Simulation summary

compound & symmetry & case & theory & result \\
\hline
Ni3Si4 & C2/m & - & HSE06 & DOS near EF (about ±0.4 eV) 0.243 states/eV per atom \\
Rh2PtNi & P4/mmm & - & rev-vdW-DF2 & DOS near EF (about ±0.4 eV) 1.489 states/eV per atom; spin polarisation near the Fermi level -18.72 %; largest local spin magnetic moment μ_spin 0.801 μ_B \\
SrMgPt2Zn & I-4m2 & - & r2SCAN & DOS near EF (about ±0.4 eV) 0.331 states/eV per atom \\
Hf6O & C2/m & P_O, substituted fraction x = 1/4 & r2SCAN+rVV10 & DOS near EF (about ±0.4 eV) 0.586 states/eV per atom \\
YNiAl4 & P2_1/m & Vac_Y⁰, 24-atom simulation cell & v2-sregTM & DOS near EF (about ±0.4 eV) 0.341 states/eV per atom \\
SrMg6AlIn & P4mm & - & MS-B86bl & DOS near EF (about ±0.4 eV) 0.407 states/eV per atom; formation energy referenced to the P4/mmm phases of SrMg6Al2 and SrMg6In2 1.007 meV atom⁻¹ \\
Pt2Al3 & P-3m1 & Ir_Al (11-fold site), substituted fraction x = 1/27 & PBEsol & DOS near EF (about ±0.4 eV) 0.259 states/eV per atom \\
Nb2FeRh9 & P4/mmm & - & PBEsol & DOS near EF (about ±0.4 eV) 0.792 states/eV per atom; spin polarisation near the Fermi level 9.42 %; largest local spin magnetic moment μ_spin 3.030 μ_B \\
Hf4AuGeN2 & P-6m2 & - & HSE06 & DOS near EF (about ±0.4 eV) 0.313 states/eV per atom \\
ordered Hf0.6Ti0.4N & I4/mmm & Ta_Hf (site 2 of 2), substituted fraction x = 1/15 & PBEsol & DOS near EF (about ±0.4 eV) 0.385 states/eV per atom \\
ScZr2P & Cmcm & Sb_P, substituted fraction x = 1/6 & r2SCAN+SOC & DOS near EF (about ±0.4 eV) 0.822 states/eV per atom \\
Ag2CuSn & Pmmn & In_Sn, x_In = 25% & r2SCAN & DOS near EF (about ±0.4 eV) 0.272 states/eV per atom \\
Mg2Pt9Ag & P4/mmm & In substituting for Mg, 1 in 8 & r2SCAN+SOC & DOS near EF (about ±0.4 eV) 0.744 states/eV per atom \\
YNb2Pd9 & I4/mmm & Vac_Pd⁰ (site 3 of 4), 24-atom simulation cell & HSEsol & DOS near EF (about ±0.4 eV) 0.312 states/eV per atom \\
Sc2Ag3 & I4/mmm & Cu substituting for Ag (next to 9 Ag and 5 Sc), 1 in 15 & TASK & DOS near EF (about ±0.4 eV) 0.536 states/eV per atom \\
1T-TiSe2 & P-3m1 & - & HLE17 & DOS near EF (about ±0.4 eV) 0.393 states/eV per atom \\
LaPdGa5 & P4/mmm & Sr_La, substituted fraction x = 1/4 & r2SCAN & DOS near EF (about ±0.4 eV) 0.380 states/eV per atom \\
Zr6BI12 & R-3 & Zr_I⁰ (3-fold site), 38-atom simulation cell & r2SCAN & DOS near EF (about ±0.4 eV) 0.282 states/eV per atom \\
HfSnS3Te & P3m1 & Cl_S (site 1 of 3), substituted fraction x = 1/12 & SCAN+rVV10 & DOS near EF (about ±0.4 eV) 0.395 states/eV per atom \\
ZrVCuAgGa4 & Pmm2 & - & WC & DOS near EF (about ±0.4 eV) 0.646 states/eV per atom \\
CaAu & Cmcm & neutral Au vacancy, 24-atom cell & OFR2 & DOS near EF (about ±0.4 eV) 0.539 states/eV per atom \\
CeCo3B2 & P6/mmm & - & N12 & DOS near EF (about ±0.4 eV) 0.944 states/eV per atom \\
Ge10Si5C & Pm & - & r2SCAN & DOS near EF (about ±0.4 eV) 0.071 states/eV per atom \\
Y2PtZn3 & Pmm2 & - & r2SCAN+rVV10+SOC & DOS near EF (about ±0.4 eV) 0.588 states/eV per atom \\